{"compound": "Cd1 S4 Se1 Zn4", "space_group": "I-4m2", "method": "DFT (PBEsol)", "volume [Å³ per atom]": 20.8}